Simulation summary

| compound | space group | theory | result |
|---|---|---|---|
| orthorhombic hafnium nickel phosphide Hf$_{2}$Ni$_{5}$P$_{3}$ | Cmc2$_{1}$, No. 36 | r²SCAN | first-neighbor distance r(Ni–P) 2.20 Å; first-neighbor distance r(Hf–P) 2.51 Å; first-neighbor distance r(Hf–Ni) 2.68 Å |
| trigonal lithium ytterbium copper phosphide LiYbCu$_{2}$P$_{2}$ | P$\bar{3}$m1, No. 164 | r²SCAN | first-neighbor distance r(Cu–P) 2.33 Å; first-neighbor distance r(Li–Cu) 2.52 Å; first-neighbor distance r(Yb–P) 2.86 Å |
| rhombohedral intermetallic NiSnBi | R$\bar{3}$m, No. 166 | r2SCAN+rVV10 | first-neighbor distance r(Ni–Sn) 2.56 Å; first-neighbor distance r(Ni–Bi) 2.77 Å |
| triclinic magnesium molybdenum sulfide MgMo$_{3}$S$_{4}$ | P$\bar{1}$, No. 2 | r²SCAN | first-neighbor distance r(Mo–S) 2.40 Å; first-neighbor distance r(Mg–S) 2.44 Å |
| triclinic PdTeBr$_{2}$ | P$\bar{1}$, No. 2 | r2SCAN+rVV10 | first-neighbor distance r(Pd–Br) 2.58 Å; first-neighbor distance r(Pd–Te) 2.58 Å; first-neighbor distance r(Te–Br) 2.64 Å |
| triclinic YPSe$_{3}$S | P$\bar{1}$, No. 2 | r2SCAN+rVV10 | first-neighbor distance r(P–S) 2.07 Å; first-neighbor distance r(P–Se) 2.16 Å; first-neighbor distance r(Y–S) 2.80 Å |
| WC-type niobium nitride | P$\bar{6}$m2, No. 187 | r²SCAN | first-neighbor distance r(Nb–N) 2.23 Å |
| Mg2V4O9 | C2/c | r²SCAN | first-neighbor distance r(V–O) 1.85 Å; first-neighbor distance r(Mg–O) 2.01 Å |
| monoclinic Sc$_{4}$Te$_{4}$Se | C2/m, No. 12 | r2SCAN+rVV10 | first-neighbor distance r(Sc–Se) 2.74 Å; first-neighbor distance r(Sc–Te) 2.86 Å |
| CaFe2O4-type strontium yttrium oxide | - | r²SCAN | first-neighbor distance r(Y–O) 2.21 Å; first-neighbor distance r(Sr–O) 2.61 Å |
| triclinic copper platinum fluoride CuPtF$_{6}$ | P$\bar{1}$, No. 2 | r²SCAN | first-neighbor distance r(Cu–F) 1.89 Å; first-neighbor distance r(Pt–F) 1.92 Å |
| monoclinic BaSF | C2/m, No. 12 | r²SCAN | shortest S–S distance 2.10 Å; first-neighbor distance r(Ba–F) 2.65 Å |
| orthorhombic intermetallic BaAu$_{2}$Bi$_{4}$ | Cmmm, No. 65 | r2SCAN+rVV10 | shortest Au–Au distance 2.71 Å; first-neighbor distance r(Au–Bi) 2.95 Å; first-neighbor distance r(Ba–Au) 3.58 Å |
| monoclinic rhodium titanium telluride Rh$_{2}$TiTe$_{3}$ | P2$_{1}$/m, No. 11 | r2SCAN+rVV10 | first-neighbor distance r(Rh–Te) 2.58 Å; first-neighbor distance r(Rh–Ti) 2.70 Å |
| orthorhombic HfSiTe$_{4}$ | Cmc2$_{1}$, No. 36 | r2SCAN+rVV10 | first-neighbor distance r(Si–Te) 2.62 Å; shortest Te–Te distance 2.74 Å; first-neighbor distance r(Hf–Si) 2.77 Å |
| orthorhombic Sc$_{7}$Ge$_{2}$Te$_{2}$ | Imm2, No. 44 | r²SCAN | first-neighbor distance r(Sc–Ge) 2.72 Å; first-neighbor distance r(Sc–Te) 2.85 Å |
| trigonal strontium ruthenium oxide SrRu$_{2}$O$_{6}$ | P$\bar{3}$1m, No. 162 | r²SCAN | first-neighbor distance r(Ru–O) 1.94 Å; first-neighbor distance r(Sr–O) 2.53 Å |
| monoclinic ScBi$_{2}$S$_{4}$Br | C2/m, No. 12 | r2SCAN+rVV10 | first-neighbor distance r(Sc–S) 2.58 Å; first-neighbor distance r(Bi–S) 2.66 Å; first-neighbor distance r(Bi–Br) 3.22 Å |
| trigonal La$_{2}$SiBr$_{2}$ | P$\bar{3}$m1, No. 164 | r2SCAN+rVV10 | first-neighbor distance r(La–Si) 3.06 Å; first-neighbor distance r(La–Br) 3.09 Å |
| triclinic calcium titanium oxide CaTi$_{4}$O$_{8}$ | P$\bar{1}$, No. 2 | r2SCAN+U | first-neighbor distance r(Ti–O) 1.87 Å; first-neighbor distance r(Ca–O) 2.37 Å |
| β-lead(II) oxide | Pbcm, No. 57 | r2SCAN+rVV10 | first-neighbor distance r(Pb–O) 2.23 Å |
| monoclinic PdTeSe$_{4}$ | C2/m, No. 12 | r2SCAN+rVV10 | shortest Se–Se distance 2.43 Å; first-neighbor distance r(Pd–Se) 2.49 Å; first-neighbor distance r(Te–Se) 2.81 Å |
| CaMgPt | Pnma | r²SCAN | first-neighbor distance r(Mg–Pt) 2.72 Å; first-neighbor distance r(Ca–Pt) 3.05 Å |
| rhombohedral lanthanum chromite | R$\bar{3}$c, No. 167 | r2SCAN+U | first-neighbor distance r(Cr–O) 1.97 Å; first-neighbor distance r(La–O) 2.42 Å |